Calculated properties

tetragonal Hf<sub>3</sub>Zn<sub>2</sub>In(101) (P4/mmm, #123), 11.7 Å slab
functional: HSE06
electron work function: 3.98 eV